Simulation summary

Formula & Symmetry & Functional & Electron effective mass m* [m0] \\
\hline
tetragonal Ba$_{2}$ZrVO$_{6}$ & I4/mmm, #139 & r2SCAN+U & 0.94 \\
trigonal NaGaHfCl$_{6}$ & P-31c, #163 & r2SCAN+rVV10 & 1.20 \\
CsAlMo2O8 & P-3m1 & r2SCAN & 5.10 \\
orthorhombic CaPdO$_{3}$ & Imma, #74 & r2SCAN & 1.40 \\